First-principles data

crystal; symmetry; functional; states at the Fermi level [per eV per atom]
LaScCu2Sn2; P-3m1, no. 164; DFT (r2SCAN); 0.35
Ni2Si; Cmcm, no. 63; DFT (r2SCAN); 0.55
PtInGe; R-3m, no. 166; DFT (r2SCAN); 0.33
ScZrFe2; P4/mmm, no. 123; DFT (r2SCAN); 1.13
Ti2CuAl; P4/mmm, no. 123; DFT (r2SCAN); 0.53
AgAu14Ge; Amm2, no. 38; DFT (r2SCAN); 0.36
Sc5Ga5Al2; C2/m; DFT (r2SCAN); 0.46
Nb3AuGa2; Cmmm; DFT (r2SCAN); 0.39
Ba2Pd6InAs; R-3m, no. 166; DFT (r2SCAN); 0.17
Sc5ZrIn6; Immm, no. 71; DFT (r2SCAN); 0.54
BaYNi10; Pmmm, no. 47; DFT (r2SCAN); 0.77
TaAlGe; F222, no. 22; DFT (r2SCAN); 0.30
Er2Ni2Pb; Cmmm; DFT (r2SCAN); 0.57
BaCu8P4; I4/m; DFT (r2SCAN); 0.29
Y2Te; C2/m; r2SCAN+rVV10; 0.63
NiAl; C2/m, no. 12; DFT (r2SCAN); 0.36
TaNi4Ga; C2/m, no. 12; DFT (r2SCAN); 0.43
Sr3AgIn3; C2/m, no. 12; DFT (r2SCAN); 0.63
Ba2In4Ga3Sn; P-4m2, no. 115; DFT (r2SCAN); 0.23
CoTa3S6; P6_322, no. 182; DFT (r2SCAN); 0.32
BiGaTi2S6; P2_1/m, no. 11; DFT (r2SCAN); 0.14
Ni5SnGe; P4/mmm, no. 123; DFT (r2SCAN); 0.19
Ba2Ca2Sb2F; I4/mmm, no. 139; r2SCAN+rVV10; 0.52
Ca5Au12Al2; C2/m; DFT (r2SCAN); 0.35